[RPBE] O diffusion along the (21-31) twin boundary in hcp Ru (remark: the same calculation in r2SCAN missed its lab check): ΔE for moving the solute from its most stable bulk Ru site to the segregation site (negative = downhill) = -1.95 eV